Zr6GeSb2 [P31m, No. 157], neutral Sb vacancy, 27-atom host supercell | HISS | density of states within about 0.4 eV of the Fermi level: 0.434 states/eV per atom
Co6AgIrAl8 [Pm-3m, No. 221] | r2SCAN-L | density of states within about 0.4 eV of the Fermi level: 0.397 states/eV per atom | spin polarisation near the Fermi level: 36.34 %
AlGa3Se3S2 [Cm] | MACE-MPA-0 (machine-learned potential) | energy of formation: -0.55 eV per atom
NiCu3O6 [Cmmm, No. 65], substitutional H on the O site (4-fold site), 1-in-18 replacement | r2SCAN+rVV10 (remark: doubtful: differences from other cells or methods may come from unequal k-meshes, smearings or other settings) | density of states within about 0.4 eV of the Fermi level: 0.342 states/eV per atom | net spin moment of the cell: 10.01 μB | largest spin moment on one atom: 0.968 μB
InGaSeTe [P63mc, No. 186], 2D sheet, thickness of 3 layers | HISS+SOC | calculated smallest direct gap: 1.603 eV
Pb5Se4Te [I4/mmm, No. 139] | DFT (PBEsol) | elastic constant C44: 16.19 GPa | Poisson's ratio (Hill average): 0.262 | longitudinal speed of sound in a polycrystal: 3.284 km/s | transverse speed of sound in a polycrystal: 1.865 km/s | elastic Debye temperature: 199.9 K
ZrAsS [Immm, No. 71] | DFT (r2SCAN) | density of states within about 0.2 eV of the Fermi level: 0.181 states/eV per atom
(110) Mg3Au2In surface [Pmc21, No. 26], film 11.9 angstroms in thickness | hybrid DFT (HSE06) (remark: doubtful: it includes the strain energy of another functional's geometry) | surface energy: 1.00 J/m²
In2GaAl3As6 [P1, No. 1], substitutional Ge on the Ga site, 1-in-4 replacement | DFT (LDA) (remark: doubtful: it includes the strain energy of another functional's geometry) | substitution energy: 1.20 eV
Mg5Rh6P [C2/m, No. 12], substitutional Fe on the Rh site (13-fold site), 1-in-12 replacement | DFT (r2SCAN) | lattice constant a: 7.554 Å | lattice constant b: 12.87 Å | lattice constant c: 4.336 Å | mean distance from the doped site to its 13 nearest neighbours: 2.794 Å | change in volume per atom: 1.452 %
(11-20) ScAl2Si2 surface [P-3m1, No. 164], film 10.3 angstroms in thickness | DFT (LDA) (remark: doubtful: it includes the strain energy of another functional's geometry) | surface energy: 1.26 J/m²
RbKPdBr4 [Pmmm], neutral K vacancy, 28-atom cell, from the pure elements | hybrid DFT (HSE06) (remark: doubtful: it includes the strain energy of another functional's geometry) | defect formation energy: 5.14 eV
ZrCoSi3 [Cmmm, No. 65] | SevenNet-0 (machine-learned potential) | volume: 15.0 Å³ per atom
Sr2ZnPAs [P21/m, No. 11] | DFT (r2SCAN) | energy of formation: -1.08 eV per atom
Sn3Ge3STe5 [P1], neutral Sn vacancy (next to 6 Te), 24-atom cell | DFT (r2SCAN) | calculated widest gap near the Fermi level: 0.735 eV | calculated gap between filled and empty levels: 0.000 eV
TaB2 [P-3m1, No. 164], substitutional Y on the Ta site, 1-in-18 replacement | r2SCAN+SOC | density of states within about 0.4 eV of the Fermi level: 0.299 states/eV per atom
(010) AgCdAlTe3 surface [Cm, No. 8], film 11.1 angstroms in thickness | DFT (PBEsol) | ionization potential: 5.20 eV
MnGaGe [I4/mmm, No. 139] | MACE-MPA-0 (machine-learned potential) | bulk modulus: 95 GPa
Hf5Sb4 [I4/m, No. 87] | DFT (PBEsol) | volume: 23.9 Å³ per atom
inverse Heusler Fe2CoGe, substitutional Mo on the Ge site, 12.5% Mo doping | PBEsol+DMFT | largest lasting moment of a d shell in the paramagnet: 2.555 μB | largest instantaneous moment of a d shell: 2.750 μB
ErZn2 [Imma, No. 74] | PBEsol+U | calculated band gap: 0.00 eV
β-MoSi2 | LC-ωPBE | calculated widest gap near the Fermi level: 4.517 eV | calculated gap between filled and empty levels: 4.517 eV
ScPd7P2 [I4/mmm, No. 139], neutral Pd vacancy (4-fold site), 30-atom host supercell | DFT (r2SCAN) | mean outward shift of the defect site's first shell of neighbours: -0.012 Å | largest shift of a host atom: 0.035 Å
Zr4MoC4 [I4/m, No. 87] | TASK | density of states within about 0.4 eV of the Fermi level: 0.390 states/eV per atom
(110) PdCrO4 surface [I41md, No. 109], film 4.5 angstroms in thickness | DFT (PBEsol) | largest spin moment on one atom: 0.000 μB
Ti2GaGe3 [Amm2, No. 38] | PET-OMAD-S (machine-learned potential) | bulk modulus: 113 GPa
Cd4MgZnS6 [P1, No. 1] | DFT (PBEsol) | hole mass (harmonic mean over directions): 0.356 m_e | energy of mixing from Cd2MgS3 and Cd2ZnS3 in the Cc structure: 1.711 meV/atom
Sc3Hf3Ti2N8 [R-3m, No. 166] | SevenNet-0 (machine-learned potential) | bulk modulus: 253 GPa
V5MoMn4 [P4/mmm] | r2SCAN+rVV10 | density of states within about 0.2 eV of the Fermi level: 0.538 states/eV per atom
Y3Ag2Si4 [C2/m], neutral Y vacancy (site 1 of 2), 27-atom cell, from the pure elements | PET-OMAD-S (machine-learned potential) | defect formation energy: 3.73 eV
L12 Fe3Pt, substitutional Ir on the Fe site, 1-in-24 replacement | DFT (PBEsol) | lattice constant a: 3.683 Å | mean distance from the doped site to its 12 nearest neighbours: 2.615 Å | change in volume per atom: 0.796 %
RhPdZnGa, (110)-oriented film, thickness ~8 Å, Sn replacing the outermost Ga atoms | DFT (PBEsol) | work function: 4.69 eV